First-principles data

When Al in place of one Ni atom 1.4 Å below the Al-terminated NiAl(100) surface is calculated with rev-vdW-DF2 (remark: this method missed its lab check on pure metals; the clean slab may be magnetic), the Al-on-Ni substitutional formation energy E$_{form}$ with chemical potentials from the elemental solids (Ni ferromagnetic) is 1.62 eV.

When an O atom (bonded to 1 In, 1 Ga and 1 Zn; 3.17 Å from the defect) at an O vacancy (charge 0; the missing O was bonded to 1 In, 1 Ga and 1 Zn; nearest metals Zn at 1.6 Å, Ga at 1.9 Å, In at 1.9 Å, Ga at 2.6 Å and Ga at 3.0 Å) in a-InGaZnO$_{4}$ is calculated with r²SCAN (remark: not checked against measurements; a learned potential made the glass; with the core hole its sign may differ), the O 1s binding energy shift without final-state effects, relative to the O average in the defect-free film is -0.36 eV and the O 1s binding energy shift in the initial-state approximation, relative to the same atom without the defect is -0.03 eV.

We ran HSE on indium hopping between interstitial positions in HfZrO$_{4}$ (HZO) [Pc] (an ordered alloy, path: the lowest for long-range travel along one line, charge +1) (remark: not checked against measurements) and found that its migration barrier E$_{m}$ is 1.41 eV.

We ran PBEsol ΔSCF on r²SCAN+rVV10 geometries on a C atom (in C5MoO5; bonded to O and Mo; one of 3 alike) of reacted Mo(CO)6 (split into C5MoO5 (on W) and CO (on W)) on W(110) (clean surface) (adsorption density 0.88 nm⁻²) (remark: its lab check passed, but had no case like this; other products may be lower) and found that its C 1s core-level binding energy relative to E$_{F}$ (calibrated against one experimental peak) is 285.93 eV.

When an O vacancy near the SiO$_{2}$/Si(001) interface (model 2) (0.2 Å from interface 1 in a-SiO$_{2}$, coordinated by 2 Si) is calculated with HSE (remark: one site in one model; one charge is only metastable; not converged with the cell's size; this method missed its lab check), the thermodynamic transition level ε(+2/0) relative to the valence band maximum of amorphous SiO$_{2}$ is 2.64 eV and the (+2/0) charge transition level below the CBM of amorphous SiO$_{2}$ is 4.83 eV.

We ran r²SCAN on a nitrogen substitutional ($\mathrm{N_{Si}}$) in Si (silicon) (lowest-energy configuration for each charge state) and found that its Ω$_{rel}$ for q = +1 with E$_{F}$ at the valence-band maximum is -25.5 Å3, its relaxation volume in charge state +1 with the Fermi level at the conduction band minimum is -28.3 Å3, its change in formation energy per unit tensile biaxial strain in the (001) plane for charge state +1 with the Fermi level at the valence band maximum is 195 meV/% and its ∂E$_{form}$/∂ε for [110] uniaxial loading with free lateral relaxation, tensile strain positive, charge +1, Fermi energy at the VBM is 91 meV/%.

We ran r²SCAN+rVV10 on iPrOH adsorbed on bare cubic TaN(100), distorted (adsorbed as the whole molecule, 0.65 per square nanometre) (remark: the thin slab distorts; the surface is metastable, as it has a lower form) and found that its sum of the net atomic Bader charges over the adsorbate is -0.02 e and its Δφ upon adsorption is -0.54 eV.

When an adlayer of Me-amd on Si-terminated CoSi2(111) (1.49 nm² cell, Me-amd: N,N'-dimethylacetamidinate) is calculated with r²SCAN+rVV10//rev-vdW-DF2 (remark: not checked against measurements; the surface itself rearranges; the thin slab's top layer has slid), the average formation energy per adsorbate at a coverage of 4.0 nm⁻², relative to gas-phase CH$_{4}$, NH$_{3}$ and H$_{2}$ is 4.04 eV.

We ran PBE0-D3(BJ) on r²SCAN+rVV10 geometries on one H2 molecule in HfO$_{2}$ (amorphous) (passing through a ring of 4 Hf and 4 O at one periodic cell's bottleneck, centred 1.61 Å from the nearest atom of the undisturbed structure, closest contact 1.82 Å between H of the gas and O of the glass) (remark: not checked against measurements; a learned potential made the glass; for the intact gas, which may also react with the glass) and found that its permeation energy barrier ΔE$_{perm}$ (top of the easiest pathway through the glass, with the free gas as zero) is 1.82 eV and its migration energy E$_{m}$ (deepest site to the peak of the lowest-barrier path across the glass) is 1.76 eV.

When MoO2Cl2 adsorbed on bare rutile TiO2(110) (coverage 0.87 per nm², intact) is calculated with r²SCAN+rVV10 (remark: at best metastable, as a reacted form is lower in r2SCAN+rVV10), the closest bonding distance of adsorbate Mo to surface O is 1.90 Å, the closest bonding distance of adsorbate O to surface Ti is 1.82 Å, the largest Mo-O bond length change, adsorbed minus free molecule is 0.222 Å and the largest Mo-Cl bond length change, adsorbed minus free molecule is 0.072 Å.

When a surface Co atom (bonded to 9 Co, and to Si and Cl of the adsorbate; 0.2 Å above the adsorbate-free surface's top heavy atom; one of 3 alike) beside reacted Si2Cl6 (split into Cl3Si2 (on Co) and 3 × Cl (on Co)) on Co(0001) (clean surface) (adsorption density 1.19 nm⁻²) is calculated with PBEsol ΔSCF on r²SCAN+rVV10 geometries (remark: its lab check passed, but had no case like this; other products may be lower; about the mean of a spin-split line), the Co 2p3/2 core-level shift with respect to the substrate line is -0.19 eV.

We ran HSE on a chlorine interstitial ($\mathrm{Cl_{i}}$) in 2H-tungsten diselenide [P6$_{3}$/mmc] and found that its distance between Cl and its nearest neighbor Se in the +1 charge state is 2.24 Å and its distance between Cl and its nearest neighbor Se in the -1 charge state is 2.71 Å.

When the band of the Si-O stretch of OH bonded to Si (mixed with the motion of the slab's own bonds; the higher in wavenumber of 2 such; one mode per cell) at the reacting site before the step O-H* + SiCl4 → O-SiCl3* + HCl on a-SiO$_{2}$ with 4.1 surface OH sites per nm² (A$_{cell}$ = 1.5 nm²) is calculated with rev-vdW-DF2 (remark: not checked against measurements; one small patch, and a learned potential made the glass), the IR intensity per cell with the field normal to the surface is 48 km/mol.

We ran RPBE on a single Cu adatom on one layer of pseudomorphic Nb on Ta(110) (remark: not checked against measurements; the added element's arrangement is assumed) and found that its adatom migration barrier for hopping in the most favorable direction is 0.243 eV.

We ran r²SCAN-D4//ωB97X-D3(BJ) on gaseous AsH2Cl (name: chloroarsine) (remark: not checked against measurements) and found that its first adiabatic ionization energy is 9.75 eV, its EA_adiab is 1.00 eV and its vertical photodetachment energy of the anion is 2.35 eV.

When the reaction N-H* + HfCp(OMe)3 → N-Hf(C5H5)(OMe)2* + MeOH (HfCp(OMe)3 = (cyclopentadienyl)trimethoxohafnium) at a full inhibitor layer of acetylacetone (enol) (bound by Hacac + NH2* → C5H7O2* + NH3; 3.4 per nm²), less one molecule per cell, on amorphous Si3N4 with 4.3 NH2 and 4.3 NH per nm² (1.16 nm² cell, gas at 10 Pa) is calculated with transition-state theory on r²SCAN+rVV10 (remark: not checked against measurements; its edge-sharing tetrahedra may be unusually reactive; one patch of a glass that a learned potential made; the slab has a lower form; with estimated vibrations), the lg(r$_{net}$ / s⁻¹) per site, competing pathways excluded, T = 150 °C is -17.0, the lg(r$_{net}$ / s⁻¹) per site, competing pathways excluded, T = 250 °C is -14.9 and the lg(r$_{net}$ / s⁻¹) per site, competing pathways excluded, T = 350 °C is -13.5.

When [WOF$_{6}$]²⁻(aq) (pentagonal bipyramid, 2S+1 = 1) is calculated with B3LYP-D4/C-PCM with no outer waters, the shortest tungsten–fluorine bond length is 1.976 Å, the longest bonded W–F distance is 2.008 Å and the bond distance between tungsten and the oxo oxygen is 1.726 Å.

When the gas-phase reaction Al(CH3)3 + cyclo[OSiH2OSiH2OSiH2OSiH2] → Al(OSiH2OSiH2OSiH2OSiH2CH3)(CH3)2 (second reactant: a molecular model of a siloxane ring of four Si; surface modeled: silica) is calculated with transition-state theory with Eckart tunneling on PBE0-D3(BJ)//ωB97X-D3(BJ) (remark: not checked against measurements), the log10 of the high-pressure-limit rate constant (cm³ molecule⁻¹ s⁻¹) at 100 °C is -19.2, the log10 of the high-pressure-limit rate constant (cm³ molecule⁻¹ s⁻¹) at 200 °C is -18.5, the log10 of the high-pressure-limit rate constant (cm³ molecule⁻¹ s⁻¹) at 300 °C is -18.0 and the log10 of the high-pressure-limit rate constant (cm³ molecule⁻¹ s⁻¹) at 400 °C is -17.6.

When the GeHF$_{2}$-GeH$_{3}$ + HO$_{2}$⁻ reaction (aqueous Ge-Ge oxidation, cluster model of Ge) (3 extra explicit H2O, [etchant] = 1 M, multistep oxidation pathway) is calculated with ωB97M-V/SMD//B3LYP-D4 (remark: this method missed its lab check; probably too high, as this functional overestimates saddles with a long O-O bond), the electronic energy of the second transition state relative to the separated reactants (Ge-O forms, Ge-Ge breaks, O-O breaks and H transfer) is 3.8 kJ/mol.

When Al–CH$_{3}$ bond cleavage in Al(Me-amd)(CH$_{3}$)* to give Al(Me-amd)* and CH$_{3}$* on the Al/Co-terminated (110) surface of CoAl (Me-amd: N,N'-dimethylacetamidinate) is calculated with harmonic transition-state theory on RPBE//rev-vdW-DF2, the log10 of the forward rate coefficient in s⁻¹ at 200 °C is 13.0, the log10 of the forward rate coefficient in s⁻¹ at 300 °C is 13.1, the log10 of the forward rate coefficient in s⁻¹ at 400 °C is 13.1 and the log10 k$_{b}$ (s⁻¹ per site, unit coverages) at 300 °C is 6.5.

When gaseous Hf(tBu)(OMe)3 (name: (tert-butyl)trimethoxohafnium) is calculated with ωB97X-D3(BJ), the stockholder (Hirshfeld) charge on Hf is 0.81 e, the Hirshfeld charge of the tBu ligand is -0.18 e and the Hirshfeld partial charge of each methoxide ligand is -0.21 e.

When the reactant-complex minimum on the gas-phase potential energy surface for MoOF$_{4}$ + Si(NH$_{2}$)(OSiH$_{3}$)$_{3}$ → Mo(NHSi(OSiH$_{3}$)$_{3}$)(OH)F$_{4}$ (singlet; second reactant: a molecular model of an amino group on oxide; surface modeled: silicon oxynitride) is calculated with ωB97M-V//ωB97X-D3(BJ) (remark: not checked against measurements), the relative enthalpy at 298 K (vs. separated reactants) is -56.5 kJ mol⁻¹.

We ran PBE0-D3(BJ)//ωB97X-D3(BJ) on the gas-phase dissociative ionization e⁻ + Hf(vinyl)Cl3 → Hf(vinyl)Cl2 + Cl⁺ + 2 e⁻ (remark: not checked against measurements) and found that its thermochemical reaction threshold ΔE(0 K) is 18.18 eV.

When gaseous TeOBr⁻ (singlet, anion of: bromooxotellurium) is calculated with ωB97X-D3(BJ) (remark: a ground state's spin is unsure), the stockholder (Hirshfeld) charge on Te is -0.06 e, the stockholder (Hirshfeld) charge on O is -0.55 e and the stockholder (Hirshfeld) charge on Br is -0.39 e.

When loss of Cl⁻ from gaseous ZrCl(OH)$_{2}$⁻ to give Zr(OH)$_{2}$ is calculated with ωB97M-V//ωB97X-D3(BJ) (remark: not checked against measurements; a ground state's spin is unsure), the ΔE of dissociation at 0 K is 2.53 eV.

We ran LAK on r²SCAN geometries on a Zn atom (neighbours O at 1.90, 1.91 and 1.98 Å; nearest metal Zn at 2.86 Å; 2.0 Å from the defect) at an O vacancy (charge +1; the missing O was bonded to 4 Zn; nearest metals Zn at 1.8 Å, Zn at 1.9 Å, Zn at 2.0 Å, Zn at 2.3 Å and Ga at 3.5 Å) in amorphous In-Ga-Zn oxide (In:Ga:Zn = 1:1:4) (remark: a learned potential made the glass; this form is never the stable one in HSE06) and found that its local s spin magnetization inside the PAW sphere is 0.005 electrons, its α minus β p-electron population in the atom's PAW sphere is 0.023 electrons and its l = 2 spin population in the atom's PAW augmentation sphere is 0.015 electrons.

We ran scalar-relativistic r²SCAN on an isolated Al⁰–V⁰ atom pair (lowest of the calculated electronic states) and found that its energy of the next electron configuration found above the lowest at 1.8 Å separation is 0.18 eV, its energy of the next electron configuration found above the lowest at 2 Å separation is 0.35 eV and its energy of the next electron configuration found above the lowest at 2.2 Å separation is 0.45 eV.

When atomic Ti adsorbed on Si-terminated C54-TiSi2(111) is calculated with RPBE//rev-vdW-DF2 (remark: the same calculation in rev-vdW-DF2 missed its lab check), the E$_{form}$ relative to bulk Ti is -0.28 eV.

We ran B3LYP-D4/C-PCM on the second transition state in the aqueous cleavage of the Si-N bond of Si(NHSiH3)3-NH2 (a cluster model of silicon nitride) by two HF (3 further explicit waters, etchant at 1 mol/L, its parts already together, associative path; at this point: Si-N breaks) and found that its interatomic distance r(Si-N) for the bond to the departing group is 2.697 Å and its imaginary frequency (absolute value) is 113 cm⁻¹.

When F on O's site next to interstitial F in bixbyite In2O3 [Ia-3] (charge +1, spin 1/2, about C1 symmetry, nucleus: In with 6 O at 2.09 to 2.22 Å, 2.09 Å from the atom with the most spin) is calculated with PBEsol on HSE06 geometries, the NQCC of ¹¹⁵In is 188 MHz and the net spin within the atom's Voronoi cell is 0.001 electrons.

We ran r²SCAN-D4//ωB97X-D3(BJ) on the reaction BBr(g) + e⁻ → B⁺(g) + Br⁻(g) + e⁻ (remark: not checked against measurements) and found that its thermochemical reaction threshold ΔE(0 K) is 9.88 eV.

We ran LAK on r²SCAN geometries on bulk InP (F-43m) in which Ge substitutes for 6.25% of the P (N_Ge = 1.2×10²¹ cm⁻³) (ordered neutral dopants, r2SCAN+rVV10 lattice parameters of the pristine host, spin-orbit coupling neglected) (remark: the same calculation in HSE06 missed its lab check) and found that its optical band gap widening of the undoped host with the same number of holes in the rigid-band model is 0.461 eV, its rigid-band optical mass of the undoped host at the same hole density is 0.575 mₑ and its unscreened Drude plasma frequency of the pure host with equivalent rigid-band hole doping is 1.71 eV.